Simulation summary

Crystal	Symmetry	System	Method	Energy relative to the unstrained cell [meV/atom]	Mean in-plane stress, positive in tension [GPa]
ordered WS0.5Se1.5	P3m1, No. 156	+0.75% isotropic strain within the (0001) plane	DFT-LDA	1.775	1.978